scheelite-type hafnium silicate(001) surface, 7.9 Å slab / GGA-PBE / ionization potential: 7.4 eV
Al1 As3 Ga2(100) surface in Imm2, 4.0 Å slab / r²SCAN / ionization potential: 5.6 eV
As1 Ga4 P2 Sb1(010) surface in Cm, 10.0 Å slab / LDA / ionization potential: 5.1 eV
Lu2YN3 in Immm, (010) surface, 4.8 Å film / r²SCAN / ionization potential: 2.9 eV
gamma-GaSe in R3m, sheet, 3 layers / rev-vdW-DF2 (remark: doubtful) / ionization potential: 5.5 eV [experiment: GaSe (phase not stated): ionisation energy 5.4 eV]
2H-aluminum phosphide(10-10) surface, 16.8 Å slab / GGA-PBE / ionization potential: 5.7 eV
argutite (germanium dioxide), (110) surface plane, 9.4 Å slab / revPBE+D3 / ionization potential: 7.4 eV
Pb3SnO4 in Pm, sheet, 2 layers / HSE06@PBE (remark: doubtful) / ionization potential: 5.7 eV
S1 Se1 Sn1 Zn1 in R3m, 2D form, 1 monolayer / HSE06@PBE (remark: doubtful) / ionization potential: 6.1 eV
NaYF4 in R-3m, (11-20) surface, 7.7 Å film / LDA / ionization potential: 7.7 eV
SrZn2AsSb in P3m1, (11-20) surface, 4.3 Å film / r²SCAN / ionization potential: 4.4 eV
rock-salt potassium fluoride(001) surface, 10.8 Å slab / GGA-PBEsol / ionization potential: 6.0 eV [experiment: KF (Fm-3m): ionisation energy 10.44 eV (photoelectric threshold)]